Calculated properties

When Mg5ZnGe3O12 (P1) is calculated with DFT (r2SCAN), the average distance d_avg from Mg to the 4 nearest atoms is 1.954 angstrom.